Compound; Space group; System; Functional; Remark; Result
O-deficient, Pr-doped monoclinic Hf0.5Zr0.5O2 (P21/c), 18.8% of cation sites holding Pr and 4.69% of O sites empty for charge neutrality; -; stress-free, one quasi-random Hf13Zr13Pr6O61 cell; HSE06; "not checked against measurements; the monoclinic phase is strongly distorted"; mean electronic dielectric constant 4.23
V_O near the interfaces of a Hf0.5Zr0.5O2/SiO2 bilayer on Si(001); -; 1.3 Å into the amorphous SiO2 from interface 4, the lower (001) face of Si against SiO2, at a site bonded to 2 Si; HSE06; "one site in one model; one charge is only metastable; this method missed its lab check; includes rebonding"; "vertical charge transition level above the Si VBM (charge +1 → 0) 1.54 eV; Franck-Condon shift in the final state of the +1 → 0 charge transition 2.48 eV; ΔQ between the relaxed geometries of charge states +1 and 0 8.8 amu^½ Å"
osmium (Os); P63/mmc; N interstitial at the (0001) I2 stacking fault; r2SCAN; not checked against measurements; minimum segregation energy over the fault sites (E_seg < 0 when bound) -1.418 eV
amorphous In-Zn-O with In:Zn = 1:1; -; In atom (bonded to 4 O at 2.01 to 2.15 Å), defect-free, quenched sample 7; r2SCAN; "such values missed their lab check, which had only other elements; a learned potential made the glass"; "¹¹⁵In NQCC (C_Q) 289 MHz; EFG asymmetry parameter η 0.30"
gaseous Ir(hfac)(cod); -; name: (1,5-cyclooctadiene)(hexafluoroacetylacetonato)iridium; G0W0@ωB97X-D3(BJ)//ωB97X-D3(BJ); not checked against measurements; "binding energy of occupied level 7 counted down from the HOMO, degenerate levels counted once 11.5 eV; binding energy of occupied level 8 counted down from the HOMO, degenerate levels counted once 11.7 eV; binding energy of occupied level 9 counted down from the HOMO, degenerate levels counted once 12.5 eV; binding energy of occupied level 10 counted down from the HOMO, degenerate levels counted once 12.6 eV; binding energy of occupied level 11 counted down from the HOMO, degenerate levels counted once 12.9 eV; binding energy of occupied level 12 counted down from the HOMO, degenerate levels counted once 12.9 eV"
adsorbed SiCl3CH3 on Si–Ti-terminated C54-TiSi2(131) (lattice constants ordered a < b < c); -; -; optB88-vdW//rev-vdW-DF2; the same calculation in rev-vdW-DF2 missed its lab check; "E_ads (negative if bound) -1.04 eV; formation energy w.r.t. CH4(g) + SiH4(g) + HCl(g) + H2(g) -3.50 eV"
α-cristobalite SiO2(101) with 4.9 single silanols per nm²; -; "reaction O-Fe(C5H5)* + H2O → O-Fe(OH)* + CpH (co-reactant's ligand exchange; following O-H* + FeCp2 → O-Fe(C5H5)* + CpH; the grafted Fe is bonded to one O and one OH of the surface), 1.63 nm² cell"; ωB97M-V//r2SCAN+rVV10; not checked against measurements; "ΔE_ads before reaction (negative if bound) -0.78 eV; energy change on going from the separated reactants to the separated products 0.55 eV; ΔE_rxn from the separated reactants to the separated products, at the most favourable site found 0.18 eV; reaction energy excluding product desorption (separated reactants to adsorbed products) -0.15 eV; ΔE_des of the gaseous product 0.70 eV"
platinum dialuminide (PtAl2); Fm-3m; vacancy-assisted antimony migration, on Al's site, paired with a vacancy of Al, rich limits set by the pure elements or spontaneous vacancies, ignoring other compounds; RPBE on r2SCAN geometries; "the same calculation in r2SCAN missed its lab check; diffusion in real samples may be far faster"; "E_a for diffusion, equilibrium c_v, Pt-rich 1.68 eV; E_a for diffusion, equilibrium c_v, Al-rich 3.00 eV"
H-covered Si0.5Ge0.5(100) surface (2×1, 1 H on each dimer atom); -; etch step (*Ge)2(*GeH)SiH + HCl(g) → (*Ge)(*GeH)SiHCl + *GeH (HCl breaking the Si-Ge back bond), at the Si that starts bonded to H at 1.49, Ge at 2.38, Ge at 2.39 and Ge at 2.45 Å, whose 2.38 Å bond breaks, 1.22 nm² cell; r2SCAN+rVV10; one random arrangement of the alloy; "ΔE_ZPE, adsorbed reactant to TS -0.05 eV; transition-state ZPVE relative to that of the separated reactants -0.02 eV; zero-point contribution to the adsorption energy of the reactant 0.03 eV; change in zero-point energy from the separated reactants to the product 0.05 eV"
gallium(III) arsenide (GaAs); -; carbon interstitial, net spin 2 μB at charge 0 and 1 μB at charge -1; r2SCAN; "the spin is unsure; this method missed its lab check"; "(0/-) defect level above the top of the valence band 0.83 eV; (0/-) defect level below the bottom of the conduction band 0.13 eV"
monoclinic hafnium dioxide; -; complex of tin replacing hafnium and tantalum replacing hafnium, charge 0, spin 1/2, about C1 symmetry, nucleus: Hf with 7 O at 2.05 to 2.24 Å, 3.96 Å from the atom with the most spin; DD-PBE0 on HSE06 geometries; this charge is never the stable one; spin-up minus spin-down electron count in the atom's Voronoi cell 0.006 electrons
substitutional In on an Hf site near the amorphous HfO2/amorphous In2O3 interface; -; 1.3 Å into the amorphous HfO2 from interface 1, at a site bonded to 6 O; r2SCAN; "one site in one model; shallow levels aren't counted"; "thermodynamically stable charge state with E_F at the valence band maximum of amorphous In2O3 1 e; equilibrium defect charge in the n-type limit, E_F = E_C of amorphous In2O3 -1 e"
anatase (titania); -; copper replacing titanium, net spin 3 μB at charge 0 and 2 μB at charge -1; DD-r2SCAN; "the same atoms are lower as another defect; from an extrapolated curve; such barriers missed their lab check, and real ones can be far lower"; "ΔE_b for electron capture, q = 0 (classical, from potential energy curves along the configuration coordinate) 1.20 eV; Marcus barrier for electron capture in charge state 0 0.75 eV"
cubic indium sesquioxide; -; complex of nitrogen replacing oxygen and nitrogen replacing oxygen, charge +3, C2 symmetry, local vibrational mode: the only one, mainly a stretch of N-N; r2SCAN; -; "fractional contribution of one of the defect's two nitrogen atoms to the kinetic energy of the mode 0.50; E_kin(atom)/E_kin(mode) for the other of the two N atoms in the defect 0.50; angular deviation from ⟨110⟩ of the motion of the other atom of the defect's nitrogen pair 2 degrees"
the reaction CH3CH2I* → C2H5* + I* on Mo(110) precovered with 1.8 CH2CHCHCH2 per nm²; -; 1.12 nm² cell; optB88-vdW//rev-vdW-DF2; "not checked against measurements; the layer has a lower arrangement that the search missed"; ΔE of reaction with adsorbates at infinite separation -1.99 eV
bare Si(100) in the p(2×2) buckled-dimer reconstruction; -; "F atom (bonded to Ta; F-Ta 1.83 Å) of intact adsorbed TaF5, coverage 0.85 per nm²"; HSE06 ΔSCF on r2SCAN+rVV10 geometries; "not checked against measurements; partly dissociated, with a bond stretched by over 18%; less sure, as electrons probably drifted into a level that the hole pulls down"; core-level F 1s binding-energy shift relative to F bonded to Ta in gaseous TaF5, a mean over 5 such atoms -1.60 eV
monoclinic arsenic(III) selenide; -; gold replacing arsenic, on the 4e site with 3 Se neighbours at a mean 2.43 Å; r2SCAN+rVV10; -; "distance between Au and its nearest neighbor Se in the -1 charge state 2.43 Å; Au dopant offset from the lattice site at q = -1 1.00 Å; distance between Au and its nearest neighbor Se in the -2 charge state 2.44 Å; Au dopant offset from the lattice site at q = -2 1.34 Å"
clean ZrN(100) surface; -; ordered monolayer of the carboxylic acid C13H26O2 (R-COOH → RCOO* + ½ H2, R = dodecyl), 3.18 molecules per nm², 1 per cell; r2SCAN+rVV10 on rev-vdW-DF2 geometries; "this kind of calculation missed its lab check; such changes were mostly too negative"; work function difference (coated minus uncoated) 0.19 eV
non-crystalline MgSiO3; -; reaction Mg-O + H2 → Mg-H + H-O of one molecule with one Mg-O bond, at one 2.02 Å bond picked for a low product, with the attacked Mg bonded to 5 O, and the leaving O to 1 Si and 2 Mg at angles of 91° and 137° to the bond; transition-state theory on r2SCAN+rVV10; "not checked against measurements; a learned potential made the glass; other bonds change too; may be several orders of magnitude too high; the search is unsure in glasses with a metal; no tunnelling or back reaction"; decadic logarithm of the rate coefficient in s⁻¹ for a molecule in the site neighbouring the bond at 25 °C -24.9
single F dopant replacing a host atom 0.3 Å under the Ru(10-11) surface; -; F relaxes off the site; RPBE on rescaled rev-vdW-DF2 geometries; the same calculation in rev-vdW-DF2 missed its lab check on pure metals; "ΔE for host + HF(g) → host with F replacing one Ru + ½ H2(g) + Ru(s) 0.63 eV; segregation energy ΔE_seg referenced to a like site 4.4 Å beneath the surface (negative values favour this site) -4.06 eV"
β-gallia; -; phosphorus replacing oxygen, on the O site with 3 Ga neighbours at a mean 1.87 Å, net spin 1 μB at charge +2 and 0 μB at charge +1, in a metastable form at charge +2; DD-r2SCAN; one charge is never the lowest (negative U); "(2+/+) defect level above the top of the valence band 1.71 eV; (2+/+) defect level below the bottom of the conduction band 3.83 eV"
reaction RuCl4(g) + 7/6 Al(CH3)3(g) → RuAl(s) + 1/6 AlCl3(g) + 7/2 CH3Cl(g); -; -; ωB97M-V with measured sublimation enthalpies and rev-vdW-DF2's formation energy of the solid; this method missed its lab check; reaction enthalpy at 298 K -3.60 eV
single Sn adatom on the Rh(110) surface; -; -; r2SCAN+rVV10; "this method missed its lab check on barriers; the slab's magnetism may be an artefact"; "minimum activation energy for surface diffusion by hopping 0.394 eV; hopping diffusion barrier along the second easiest direction 1.291 eV; E_a for exchange with a surface atom 0.771 eV"
the reaction Al(CH3CH(CH2)CH3)2Cl* → Al(CH3CH(CH2)CH3)2* + Cl* on Al-terminated NiAl(100); -; -; r2SCAN+rVV10//rev-vdW-DF2; this method puts whole depositions too far uphill; ΔE of reaction with adsorbates at infinite separation -0.27 eV